Computed values

* ZnCN2 (I-42d): DD-RSH-CAM with spin-orbit coupling offset of the lowest direct gap above the band gap calculated with DD-RSH-CAM 0.42 eV
* Cs2Te2 (Pbam): DD-RSH-CAM with spin-orbit coupling offset of the lowest direct gap above the band gap calculated with DD-RSH-CAM 0.08 eV
* As3Be2PSn2 (C2): DD-RSH-CAM with spin-orbit coupling offset of the lowest direct gap above the band gap calculated with DD-RSH-CAM 0.15 eV
* Ca2Hf7O16 (R-3): DD-RSH-CAM with spin-orbit coupling offset of the lowest direct gap above the band gap calculated with DD-RSH-CAM 0.03 eV